Calculated properties

With PBEsol, we obtain for the (001) surface plane of beta-antimony dioxide (space group C2/c) (film 6.5 angstroms in thickness) an average nearest-neighbor distance of 1.955 angstrom, a z_max − z_min of the slab's atomic positions of 6.530 angstrom and a minimum interatomic distance of 1.935 angstrom.
With PBEsol, we obtain for the (100) surface plane of Ag4Zn3 (space group I4/mmm) (film 4.6 angstroms in thickness) an average nearest-neighbor distance of 2.641 angstrom, a z_max − z_min of the slab's atomic positions of 3.214 angstrom and a minimum interatomic distance of 2.575 angstrom.
Calculations on the (10-11) surface plane of W4Ni9 (space group R-3m) (film 11.8 angstroms in thickness) with r2SCAN yield an average nearest-neighbor distance of 2.384 angstrom, a z_max − z_min of the slab's atomic positions of 11.28 angstrom and a minimum interatomic distance of 2.276 angstrom.
Calculations on a (10-10) film of La3In2Ge (roughly 9 angstroms thick, using the ordered phase's crystallographic axes, outermost indium atoms replaced by aluminum) with PBEsol yield an average nearest-neighbor distance of 3.012 angstrom, a geometric thickness (center to center of the outermost atoms) of 7.259 angstrom and a dNN between a substituted site and the rest of the film of 2.941 angstrom.
Calculations on the (110) surface plane of CsAuSe3 (space group C2/c) (film 11.0 angstroms in thickness) with HSE06 yield an average nearest-neighbor distance of 2.639 angstrom, a z_max − z_min of the slab's atomic positions of 10.54 angstrom and a minimum interatomic distance of 2.350 angstrom.
With r2SCAN, we obtain for the (10-10) surface plane of Hf2Pd3In (space group P-3m1) (film 12.0 angstroms in thickness) an average nearest-neighbor distance of 2.717 angstrom, a z_max − z_min of the slab's atomic positions of 10.59 angstrom and a minimum interatomic distance of 2.644 angstrom.
Calculations on the (11-20) surface plane of Co4NiCu (space group P3m1) (film 4.9 angstroms in thickness) with PBEsol yield an average nearest-neighbor distance of 2.360 angstrom, a z_max − z_min of the slab's atomic positions of 3.640 angstrom and a minimum interatomic distance of 2.318 angstrom.
With HSE06, we obtain for the (010) surface of BeHgS2 (space group Pmn21) (7.6 Å film) an average nearest-neighbor distance of 2.192 angstrom, a z_max − z_min of the slab's atomic positions of 5.694 angstrom and a minimum interatomic distance of 2.058 angstrom.
With r2SCAN, we obtain for the (101) surface plane of Mg2Pt4Pd2B (space group I4/mmm) (film 18.6 angstroms in thickness) an average nearest-neighbor distance of 2.238 angstrom, a z_max − z_min of the slab's atomic positions of 16.46 angstrom and a minimum interatomic distance of 2.048 angstrom.
Calculations on the (010) surface of AgCdInS3 (space group Cm) (6.1 Å film) with HSE06 yield an average nearest-neighbor distance of 2.445 angstrom, a z_max − z_min of the slab's atomic positions of 4.614 angstrom and a minimum interatomic distance of 2.368 angstrom.
Calculations on the (001) surface of NbPtSi (space group Pnma) (7.4 Å film) with r2SCAN yield an average nearest-neighbor distance of 2.492 angstrom, a z_max − z_min of the slab's atomic positions of 5.859 angstrom and a minimum interatomic distance of 2.388 angstrom.
With r2SCAN, we obtain for the (100) surface of Ta3Mo5 (space group I4/mmm) (4.5 Å film) an average nearest-neighbor distance of 2.599 angstrom, a z_max − z_min of the slab's atomic positions of 2.360 angstrom and a minimum interatomic distance of 2.532 angstrom.
Calculations on the (100) surface plane of PdPtGe (space group P4/nmm) (film 5.7 angstroms in thickness) with r2SCAN yield an average nearest-neighbor distance of 2.442 angstrom, a z_max − z_min of the slab's atomic positions of 4.040 angstrom and a minimum interatomic distance of 2.424 angstrom.
Calculations on the (10-10) surface plane of Y3RhGa3Si2 (space group P-62m) (film 5.9 angstroms in thickness) with r2SCAN yield an average nearest-neighbor distance of 2.667 angstrom, a z_max − z_min of the slab's atomic positions of 4.793 angstrom and a minimum interatomic distance of 2.560 angstrom.
With r2SCAN, we obtain for the (010) surface plane of AuTe2Cl (space group Cm) (film 8.0 angstroms in thickness) an average nearest-neighbor distance of 2.586 angstrom, a z_max − z_min of the slab's atomic positions of 7.962 angstrom and a minimum interatomic distance of 2.356 angstrom.
Calculations on a sheet of BiGaSnTe (space group R3m) (1 layer) with r²SCAN+D3(BJ) yield an average nearest-neighbor distance of 2.703 angstrom, a geometric thickness (center to center of the outermost atoms) of 5.220 angstrom and a cell parameter a of 4.280 angstrom.